PBE predicts that Ge_Sn⁰ (next to 3 C and 1 Ge) in monoclinic Sn2Si3C4Ge (Cm, no. 8) (30-atom cell) has a mean density of states in a window of roughly ±0.4 eV centred on E_F of 0.141 states/eV per atom.
PBE predicts that trigonal TaMoN2 (P-3m1, no. 164) has a mean density of states in a window of roughly ±0.4 eV centred on E_F of 0.426 states/eV per atom, a VRH shear modulus G of 202.1 GPa, an isotropic Young's modulus in the Voigt–Reuss–Hill (VRH) scheme of 505.2 GPa, a single-crystal elastic constant C11 of 527.2 GPa, a single-crystal elastic constant C12 of 234.9 GPa and a single-crystal elastic constant C13 of 192.6 GPa.